Computed values

With r2SCAN+rVV10, we obtain for an isolated Cr adatom at the B-type step (triangular microfacet) on Rh(111) (remark: this method missed its lab check on barriers; the slab's magnetism may be an artefact) a terrace migration energy for hopping, upper terrace of 0.117 eV, an Ed for hopping along the lower side of the step edge of 0.313 eV, an activation energy for hopping down over the step edge, starting at the upper edge of 0.556 eV, an Ehrlich–Schwoebel barrier for hopping (step-descent saddle energy minus terrace saddle energy) of 0.533 eV, a step-descent barrier by exchange, from the upper step edge of 0.440 eV and an ES barrier for descent by exchange, E_saddle(step) − E_saddle(terrace) of 0.416 eV.